Computed values

Within HSE06 ΔSCF on r2SCAN geometries, an In atom (with a share of the trapped electrons; neighbours O at 2.21, 2.26, 2.39, 2.40 and 2.40 Å; nearest metal Ga at 3.07 Å; 1.78 Å from the defect) at an O vacancy (charge 0; the missing O was bonded to 3 In and 1 Zn; nearest metals Zn at 1.7 Å, In at 1.8 Å, In at 2.6 Å, In at 3.1 Å and In at 3.3 Å) in amorphous phase of InGaZnO4 (3 K/ps quench) (remark: not checked against measurements; a learned potential made the glass) is found to have an EB(In 3d) − ⟨EB(In 3d, defect-free film)⟩ of -0.76 eV.